{"formula": "Y2MnSe3S", "sg": "R-3m, No. 166", "xc": "DFT (r2SCAN)", "remark": "doubtful: it includes the strain energy of another functional's geometry", "E_mix (ref. Y2MnS4 and Y2MnSe4, both Fd-3m) [meV atom⁻¹]": 3.924}